Computed values

We ran GGA-PBEsol on substitutional Ru on the Ir site at the 1/2⟨110⟩ 60° dislocation in Ir in Fm-3m (1/2⟨110⟩(111) slip system, dislocation line along ⟨110⟩, one defect every 8.1 Å along the dislocation) (remark: the same calculation in r2SCAN missed its lab check in other metals) and found that its defect–dislocation binding energy, positive for attraction is 0.08 eV. When the reaction Ru(tmm)(CO)3* → Ru(CH2C(CH)CH2)(CO)3* + H* on Ru/Si-terminated CsCl-type RuSi(110) precovered with 2.4 tmm per nm² (1.7 nm² cell, tmm: trimethylenemethane) is calculated with r²SCAN+rVV10//rev-vdW-DF2 (remark: the same calculation in rev-vdW-DF2 missed its lab check on clean surfaces' barriers), the energy barrier for the surface reaction from the adsorbed initial state is 1.19 eV, the transition-state level on the energy profile, with the gas-phase reactant as zero is 0.55 eV and the ΔE$_a$,app (covered − clean), with gas-phase reference states is 0.20 eV. We ran ωB97M(2)//PBE0-D3(BJ) on the gas-phase reaction SiMe3(nBu) → SiMe3 + nBu and found that its bond dissociation enthalpy at 298 K is 378.7 kJ mol⁻¹. When oxygen vacancy in amorphous indium–gallium oxide (In:Ga atomic ratio 1:1) (mean across sites, E$_F$ at CBM, reservoir ½O$_2$) is calculated with HISS (remark: a learned potential made the glass; not checked against measurements), the formation energy at charge +2 is 4.09 eV. When RhI$_3$(a) → RhI$_2$(a) + I(a) on the Rh(111) facet is calculated with rev-vdW-DF2, the length of the breaking Rh-I bond in the transition state is 3.08 angstrom, the imaginary frequency of the transition state (magnitude, rigid slab) is 33 cm-1, the q$_{ads}$(TS), net Bader charge is -0.10 e and the zero-point energy contribution to the forward activation barrier is -0.01 eV. When H in an interstitial position neighboring P substituting for Si in hafnon (HfSiO$_4$) (lowest-energy configuration for each charge state) is calculated with HSE (remark: not checked against measurements), the (0/-2) charge transition level above the VBM at -1.5% hydrostatic volume change is 6.093 eV, the (0/-2) charge transition level above the VBM at +1.5% hydrostatic volume change is 5.936 eV, the defect level E(0/-2) − E$_v$, (001) biaxial strain of -2% is 6.029 eV, the defect level E(0/-2) − E$_v$, (001) biaxial strain of +2% is 5.984 eV, the defect level E(0/-2) − E$_v$ in the most stable orientation, uniaxially stressed along [100] to -1% strain is 6.021 eV and the defect level E(0/-2) − E$_v$ in the most stable orientation, uniaxially stressed along [100] to +1% strain is 6.008 eV. We ran HSE06-D3(BJ) on r²SCAN+rVV10 geometries on one H2 molecule on free-standing monolayer 1H-WS2 with two S vacancies, one in each face and as close as they can be (in its physisorption well) (remark: the molecule can also react with the sheet) and found that its theoretical HOMO–LUMO gap at the Γ point in a periodic sheet of 79 atoms is 1.82 eV. When HNEtMe adsorbed on amorphous HfO2 with 6.7 OH per nm² (coverage 0.84 per nm², intact) is calculated with ωB97M-V//r²SCAN+rVV10 (remark: not checked against measurements; one small patch, and a learned potential made the glass), the adsorption energy (negative if bound) is -1.48 eV. When the recoil ejection of Cl from the surface of initially bare Ru(0001), then modified (added Cl: 7.9 per nm²) (kick along the outward normal to the Cl atom, which has 3 Cl-Ru bonds to the surface and is outermost, 0.76 nm² cell at 0 K) is calculated with r²SCAN molecular dynamics (remark: this method missed its lab check on differences between elements' cohesive energies), the recoil energy at the ejection threshold is 3.34 eV and the ratio of threshold recoil energy to frozen-atom removal energy is 1.04. When the reaction O-H* + TaCl5 → O-TaCl4* + HCl on methylated amorphous SiO$_2$ with 2.8 × 10¹⁴ Si-CH$_3$/cm² and 1.4 × 10¹⁴ OH/cm² (SiOCH model) (in-plane cell area 1.45 nm²) is calculated with r²SCAN+rVV10 (remark: not checked against measurements; one patch of a glass that a learned potential made; the slab may have a lower form), the reaction energy from the separated reactants to the adsorbed products is -0.60 eV, the reaction energy from the separated reactants to the separated products is -0.38 eV and the byproduct desorption energy, E$_{des}$ is 0.22 eV. When a Zn atom (neighbours O at 1.93, 1.95 and 2.03 Å; H at 1.65 Å; nearest metal Zn at 2.54 Å; 1.65 Å from the defect) at an O vacancy holding two H (charge 0; as two H on metals; the missing O was bonded to 1 In, 1 Ga and 1 Zn; nearest metals Zn at 2.1 Å, In at 2.1 Å, Zn at 2.7 Å, Ga at 3.0 Å and Ga at 3.1 Å) in amorphous InGaZnO4 (cooled at 3 K/ps) is calculated with r²SCAN ΔSCF (remark: not checked against measurements; a learned potential made the glass), the Zn 2p core-level binding energy shift relative to the Zn average in the defect-free film is 0.07 eV. We ran LAK on r²SCAN geometries on an In atom (bonded to 5 O at 2.05 to 2.18 Å) in amorphous In-Zn mixed oxide with a molar In-to-Zn ratio of 1:3 (undefected host, quenched structure no. 3) (remark: such values missed their lab check, which had only other elements; a learned potential made the glass) and found that its C_Q(¹¹⁵In) is 117 MHz.